Ag1 Ge4 La2 Zn3 (P-4m2, tetragonal) was studied in r2SCAN, where its unscreened plasma energy of free electrons equals 4.42 eV, its least unscreened plasma energy over polarisations equals 1.59 eV, its lowest plasmon equals 13.90 eV, its sunlight absorbed by an opaque piece equals 40 %, its daylight through a 10 nm film equals 18 % and its width of hyperbolic range equals 0.23 eV.